{"compound": "C2/c Pd5B2(100) on top of P6_3/mmc WSe2(0001)", "method": "r2SCAN+rVV10", "remark": "this method failed a lab check: work of separation", "work of separation [J/m²]": 1.06}
{"compound": "Fm-3m Cu(110) on top of Pm-3m FeNi3(110), fit 3", "method": "r2SCAN+rVV10", "work of separation [J/m²]": 4.89, "shortest distance across [Å]": 2.50, "contact potential [eV]": 0.104}
{"compound": "Pnma TiSi(210) on Pna21 BeSiN2(010)", "method": "r2SCAN+rVV10", "remark": "this method failed a lab check: work of separation", "work of separation [J/m²]": 1.98}
{"compound": "F-43m InP(110) on top of Pca2_1 HfO2(110)", "method": "r2SCAN+rVV10", "work of separation [J/m²]": 0.879, "shortest distance across [Å]": 2.19, "interface dipole [eV]": 1.12}
{"compound": "Fm-3m Ag(111) on top of Aea2 Si2CN4(100)", "method": "r2SCAN+rVV10", "remark": "this method failed a lab check: work of separation", "work of separation [J/m²]": 0.896}
{"compound": "R-3 La4Ti3O12(0001) on top of P6_3/mmc MoTe2(0001)", "method": "r2SCAN+rVV10", "work of separation [J/m²]": 0.416, "shortest distance across [Å]": 3.42, "interface dipole [eV]": -0.300}
{"compound": "Fm-3m NaCl(100) on top of P6_3/mmc WSe2(0001)", "method": "r2SCAN+rVV10", "work of separation [J/m²]": 0.238, "shortest distance across [Å]": 3.62, "interface dipole [eV]": -0.0338}
{"compound": "Pnma CaSnO3(010) on F-43m ZnS(110)", "method": "r2SCAN+rVV10", "work of separation [J/m²]": 1.12, "shortest distance across [Å]": 1.99, "interface dipole [eV]": -0.748}
{"compound": "Fm-3m Li2S(111) on top of P6_3/m Ca5P3O12F(11-20)", "method": "r2SCAN+rVV10", "work of separation [J/m²]": 0.809, "shortest distance across [Å]": 1.89, "interface dipole [eV]": 0.521}
{"compound": "Fm-3m PbSe(100) on top of Cmcm InI(010)", "method": "r2SCAN+rVV10", "work of separation [J/m²]": 0.395, "shortest distance across [Å]": 3.39, "interface dipole [eV]": -0.0658}
{"compound": "I4/mmm La2BiO2(101) on top of F-43m GaP(100)", "method": "r2SCAN+rVV10", "remark": "this method failed a lab check: work of separation", "work of separation [J/m²]": 1.12}
{"compound": "I-42d SiO2(100) on top of I4/mcm Ba3SiO5(112)", "method": "r2SCAN+rVV10", "work of separation [J/m²]": 0.693, "shortest distance across [Å]": 1.59, "interface dipole [eV]": 1.29}
{"compound": "C2/c BeP2(110) on top of I-42d CuInTe2(110)", "method": "r2SCAN+rVV10", "work of separation [J/m²]": 0.762, "shortest distance across [Å]": 2.21, "interface dipole [eV]": 0.781}
{"compound": "Cmc2_1 Ca3Ti2O7(100) on top of I-4 ZnAl2Se4(100)", "method": "r2SCAN+rVV10", "work of separation [J/m²]": 0.290, "shortest distance across [Å]": 2.93, "interface dipole [eV]": -0.340}
{"compound": "R-3m BaNiF6(11-20) on top of R-3c Al2O3(0001)", "method": "r2SCAN+rVV10", "work of separation [J/m²]": 1.07, "shortest distance across [Å]": 1.72, "interface dipole [eV]": 0.615}
{"compound": "Fm-3m Au(110) on top of F-43m CdS(110)", "method": "r2SCAN+rVV10", "remark": "this method failed a lab check: work of separation", "work of separation [J/m²]": 1.16}
{"compound": "P6_3/mmc Ti(0001) on top of P6_3/mmc GaS(0001)", "method": "r2SCAN+rVV10", "remark": "this method failed a lab check: work of separation", "work of separation [J/m²]": 2.43}
{"compound": "Fm-3m NbC(100) on top of Pm-3m Po(100)", "method": "r2SCAN+rVV10", "work of separation [J/m²]": 1.15, "shortest distance across [Å]": 3.11, "contact potential [eV]": -0.672}
{"compound": "Fm-3m LiCl(100) on top of I4_1/a BaWO4(001)", "method": "r2SCAN+rVV10", "work of separation [J/m²]": 0.418, "shortest distance across [Å]": 2.04, "interface dipole [eV]": 1.05}
{"compound": "Fm-3m NaCl(100) on top of P6_3/mmc MoSe2(0001)", "method": "r2SCAN+rVV10", "work of separation [J/m²]": 0.239, "shortest distance across [Å]": 3.62, "interface dipole [eV]": -0.0780}
{"compound": "Fm-3m RbBr(100) on top of I4/mmm Sr4As2O(001), fit 2", "method": "r2SCAN+rVV10", "work of separation [J/m²]": 0.477, "shortest distance across [Å]": 3.05, "interface dipole [eV]": -0.718}
{"compound": "Pnma CaTiO3(010) on top of F-43m AlP(100), fit 2", "method": "r2SCAN+rVV10", "work of separation [J/m²]": 1.96, "shortest distance across [Å]": 1.82, "interface dipole [eV]": -1.20}
{"compound": "P4/mmm MnGa(001) on F-43m ZnS(100)", "method": "r2SCAN+rVV10", "remark": "this method failed a lab check: work of separation", "work of separation [J/m²]": 2.15}
{"compound": "Pm-3m ScPt3(100) on top of Fm-3m MgO(100)", "method": "r2SCAN+rVV10", "remark": "this method failed a lab check: work of separation", "work of separation [J/m²]": 0.999}